r²SCAN predicts that Mg-doped m-HfO2 (P21/c), 9.38 cat% Mg, with 4.69% compensating O vacancies (cell and ions relaxed to zero stress, single Hf29Mg3O61 SQS cell) (remark: not checked against measurements) has an energy relative to the polar Pca21 phase of -52.5 meV per formula unit.

harmonic transition-state theory on rev-vdW-DF2 gives the reaction TiCl4* + SiH3* → TiCl3* + SiH3Cl* on Si-terminated C49-TiSi2(021) (axes a < c < b) (remark: this method missed its lab check on barriers; a lower minimum lies just before the saddle; DFT didn't follow the whole path) a log10 of the forward rate constant in s⁻¹ (200 °C, per site at unit coverages) of 4.3, a log10 of the forward rate constant in s⁻¹ (300 °C, per site at unit coverages) of 5.6 and a log10 of the forward rate constant in s⁻¹ (400 °C, per site at unit coverages) of 6.6.

r2SCAN+rVV10//rev-vdW-DF2 gives cyclo[C(CH2)CHCHCHCH] adsorbed on Si-terminated PtSi(011) (axes b < a < c) (remark: the same calculation in rev-vdW-DF2 missed its lab check on binding energies) a harmonic free energy of adsorption at 10 Pa (200 °C) of -1.86 eV, a harmonic free energy of adsorption at 10 Pa (300 °C) of -1.57 eV and a harmonic free energy of adsorption at 10 Pa (400 °C) of -1.29 eV.

RPBE gives Co(0001) with Pb in a quarter of its top layer (remark: the added element's arrangement is assumed) a work function of 3.81 eV.